Q: What does DFT-PBEsol give for the step along [0001] on the (10-10) surface of Co in P63/mmc (unreconstructed, terrace ending in a close pair of planes, one layer high, from the vicinal (2-1-10) surface with terraces 3.7 Å wide, lowest-energy edge termination in PBEsol, whose least coordinated atom is Co with 7 neighbours, mean over the Co atoms with 7 neighbours within 2.92 Å)?
A: The z − z_bulk (z along the outward normal of the vicinal surface) is -0.08 angstrom, the average bond length change relative to bulk is -2.2 %, the occupied d-band center relative to the Fermi level is -2.19 eV and the atomic magnetic moment is 1.88 μB.

Q: What does r²SCAN-D4/SMD//B3LYP-D4 give for aqueous-phase scission of the silicon–germanium bond in SiH(GeH3)(OH)-GeH3 (a molecular model for SiGe) by the NH2O⁻ ion (3 additional explicit water molecules, 1 M etchant, associative mechanism) (remark: this method missed its lab check)?
A: The free energy of the pre-reaction complex with respect to the isolated reactants at 25 °C is -26.3 kJ/mol, the Gibbs free energy of the first transition state (Si-O bond formation and H transfer) relative to the separated reactants at 25 °C is 10.5 kJ/mol, the Gibbs free energy of the first intermediate (adduct) relative to the separated reactants at 25 °C is -12.8 kJ/mol, the Gibbs free energy of TS2 (Si–Ge bond cleavage) relative to the separated reactants at 25 °C is -1.9 kJ/mol, the ΔG(separated reactants → Int2) at 25 °C, with the bond cleaved and a new substituent on the central atom is -22.3 kJ/mol and the G_rel of the 3rd TS (H transfer, T = 25 °C, zero at separated reactants) is -20.9 kJ/mol.